Computed values

We ran PBEsol+U on BrSTb in P4/nmm, tetragonal and found that its harmonic average of the effective mass of holes over crystal directions is 0.539 m0, its c11 is 97.49 GPa, its c12 is 58.77 GPa, its c13 is 45.25 GPa, its c33 is 157.9 GPa and its c44 is -21.54 GPa.